Calculated properties

According to HSE06 hybrid DFT, a nearest-neighbor Sr_Zr–Ca_Zr pair in monoclinic zirconia (P2_1/c, no. 14) (remark: the host may rearrange around Ca_Zr–Sr_Zr(+1); a lower state of Ca_Zr–Sr_Zr(+1) may be missing; the host may rearrange around Ca_Zr(0); the host may rearrange around Sr_Zr(+2)) has an E_b (positive means attraction) for Fermi level at the host's own trapped hole's level of 1.60 eV.